Calculated properties

Sn$_{2}$ZnBeAs$_{4}$ (I$\bar{4}$), at 600 K
functional: r2SCAN
phonon frequency below which 50% of the heat is carried for a grain size of 100 nm: 58 cm⁻¹
phonon frequency below which 90% of the heat is carried for a grain size of 100 nm: 114 cm⁻¹

Ga$_{2}$BaTe$_{2}$S$_{2}$ (Cccm), at 600 K
functional: r2SCAN+rVV10
phonon frequency below which 50% of the heat is carried for a grain size of 100 nm: 42 cm⁻¹
phonon frequency below which 90% of the heat is carried for a grain size of 100 nm: 174 cm⁻¹

ZnAg$_{2}$Mg (Fm$\bar{3}$m)
functional: r2SCAN
pressure shift rate of the highest-frequency vibrational mode: 4.9 cm-1/GPa
Grüneisen constant of the highest-frequency vibration: 1.79
minimum mode Grüneisen parameter γ$_{min}$ (ω ≥ 50 cm-1): 1.79
modulus of volume elasticity: 88 GPa

TiBa$_{4}$Sb$_{4}$ (P4$_{2}$/nmc)
functional: r2SCAN+rVV10 and r2SCAN
frequency of the strongest IR mode: 95 cm⁻¹
highest infrared intensity among the vibrational modes: 506 km/mol
combined IR intensity of all vibrational modes: 1992 km/mol
highest longitudinal-optic (LO) polar mode frequency: 269 cm⁻¹

RbWO$_{8}$P$_{2}$ (P2$_{1}$/c)
functional: r2SCAN+U
mass-specific isochoric heat capacity at 298 K: 0.436 J/(g K)

Ba3 Se7 Th1 (Imm2), at 600 kelvin
functional: r2SCAN+rVV10
phonon frequency below which 50% of the heat is carried for a grain size of 100 nm: 38 cm⁻¹
phonon frequency below which 90% of the heat is carried for a grain size of 100 nm: 86 cm⁻¹

AlGaMgS$_{4}$ (I$\bar{4}$)
functional: r2SCAN
convex hull distance ΔE$_{hull}$: 8 meV per atom
E$_{coh}$: 4.09 eV atom⁻¹
ρ$_{calc}$: 2.67 g/cm³

NbInF$_{5}$ (Imma)
functional: r2SCAN+rVV10
remark: has imaginary modes
phonon ω$_{min}$ (imaginary modes negative): -114 cm⁻¹
ω$_{max}$: 651 cm⁻¹
frequency of the highest longitudinal optical (LO) mode at the Γ point: 651 cm⁻¹

tin(II) iodide (C2/m)
functional: r2SCAN + SOC
intrinsic Seebeck coefficient at 900 K with DOS scattering: -681 uV/K

ZnCdTe$_{2}$ (P3m1)
functional: r2SCAN+rVV10 and r2SCAN
elastic stiffness constant C$_{11}$: 68.5 GPa
elastic stiffness constant C$_{12}$: 35.3 GPa
elastic stiffness constant C$_{13}$: 29.3 GPa
elastic stiffness constant C$_{33}$: 89.8 GPa
elastic stiffness constant C$_{44}$: 14.3 GPa
elastic stiffness constant C$_{14}$: 0.3 GPa

Y$_{4}$N$_{2}$SeS$_{2}$ (C2/m)
functional: r2SCAN + SOC
electrical conductivity per relaxation time σ/τ of the undoped material in its most conductive direction at 900 K: 0.00026 ×10¹⁸ per Ω m s
undoped conductivity-to-relaxation-time ratio in the second most conductive principal direction at 900 K: 0.00024 ×10¹⁸ per Ω m s
intrinsic conductivity per relaxation time σ/τ at 900 K along the least conductive axis: 7.6e-05 ×10¹⁸ per Ω m s

NaSmTiO4 (P4/nmm)
functional: r2SCAN
remark: 4f levels left out
convex hull distance ΔE$_{hull}$: 9 meV per atom
ρ$_{calc}$: 5.35 g/cm³

BaCa2P2 (P-3m1)
functional: r2SCAN+rVV10
calculated bandgap: 1.76 eV

NiAs-type lanthanum monoiodide
functional: r2SCAN+rVV10
pressure shift rate of the highest-frequency vibrational mode: 6.3 cm-1/GPa
Grüneisen constant of the highest-frequency vibration: 2.10
minimum mode Grüneisen parameter γ$_{min}$ (ω ≥ 50 cm-1): 1.8
modulus of volume elasticity: 47 GPa

CdMg$_{2}$TeSe$_{2}$ (Cmc2$_{1}$)
functional: r2SCAN+rVV10 and r2SCAN
remark: signs depend on the cell's orientation
piezoelectric charge constant (d$_{15}$): -11.9 pC/N
piezoelectric charge constant (d$_{24}$): -12.4 pC/N
piezoelectric charge constant (d$_{31}$): -3.4 pC/N
piezoelectric charge constant (d$_{32}$): -3.9 pC/N
piezoelectric charge constant (d$_{33}$): 7.5 pC/N

Li4TeO5 (P-1)
functional: r2SCAN
convex hull distance ΔE$_{hull}$: 0.0 meV per atom
E$_{coh}$: 4.19 eV atom⁻¹
ρ$_{calc}$: 4.29 g/cm³
formation energy with SOC: -1.900 eV atom⁻¹